Calculated properties

Compound; Space group; Case; Method; Substitution energy [eV]
Ba2HfZrO6; #123; Ca-on-Ba substitution (CaBa), 1 in 6; PET-OMat-S (machine-learned potential); 0.56